formula & space group & case & method & result \\
\hline
ordered Mo0.5W0.5N & P-6m2 & under 5 GPa & r²SCAN & change in volume -1.281 % \\
ordered Sc2S0.5Se2.5 & C2/m & +1.6% uniaxial strain parallel to [100] & PBEsol & theoretical band gap 0.00 eV \\